With r2SCAN+U, we obtain for Mn2SrCs3F9 (space group #164) a field gradient Vzz (Sr) of -1.37 ×10²¹ V/m², a field gradient's asymmetry (Sr) of 0.00, a quadrupole coupling size (Sr) of 10.1 MHz, a highest NQR line (Sr) of 1.69 MHz, a field gradient Vzz (Mn) of 0.21 ×10²¹ V/m² and a field gradient's asymmetry (Mn) of 0.00.
Calculations on BaNdInO4 (space group P21/c) with r2SCAN meta-GGA yield an electron mass (at 18° from [101]) of 0.33 m_e, an electron mass (at 13° from [10−1]) of 0.40 m_e and an electron mass (along b) of 0.41 m_e.
With r2SCAN meta-GGA, we obtain for Sr2P7Br (space group #11) a nearest neighbours (P–P) of 2.14 Å and a nearest neighbours (Sr–Br) of 3.12 Å.
With r2SCAN meta-GGA, we obtain for SnNiNd (space group #62) a permittivity at 633 nm (ε1) of 2.6 and a permittivity at 633 nm (ε2) of 15.
With r2SCAN+U, we obtain for Cs2UB2O6 (space group #166) a magnetic moment of 0.18 μB/atom.
Calculations on NpCe2Sr3N6 (space group #12) with r2SCAN meta-GGA yield a site moments (Ce) of 0.46 μB and a site moments (Np) of 1.90 μB.
With HSE06 hybrid DFT, we obtain for AgHg4F10 (space group C2/m) a theoretical band gap of 2.55 eV.
With r2SCAN meta-GGA, we obtain for Ir3LaBa2O12 (space group #166) a magnetic moment of 0.00 μB/atom.
With r2SCAN meta-GGA, we obtain for CuBaB2O5 (space group #5) a gap slope with pressure of 7.8 meV/GPa, a theoretical gap slope with log volume of -0.44 eV, a theoretical least direct gap slope with log volume of -0.04 eV, a log moment slope with log volume of 0.07 and a hydrostatic bulk modulus of 55.6 GPa.
Calculations on Sn2Au3Sr3 (space group #63) with r2SCAN meta-GGA yield a plasma frequency of 3.08 eV, a rms Fermi velocity of 4.36 ×10⁵ m/s, a resistivity times mean free path of 24.5 ×10⁻¹⁶ Ω m², a lowest plasma frequency of 2.18 eV, a highest plasma frequency of 3.46 eV and a resistivity times mean free path along best axis of 19.0 ×10⁻¹⁶ Ω m².
Calculations on Mg2CdBr6 (space group P-31m) with r2SCAN + spin-orbit coupling yield a valence spin splitting of 0.00 meV, a valence spin splitting coefficient α of 0.00 eV Å, a conduction spin splitting of 0.00 meV and a conduction spin splitting coefficient α of 0.00 eV Å.
Calculations on Ir4La5Ca (space group #12) with r2SCAN meta-GGA yield a colour CIELAB (L*) of 75, a colour CIELAB (a*) of -1, a colour CIELAB (b*) of -1 and a colour CIELAB (C*) of 1.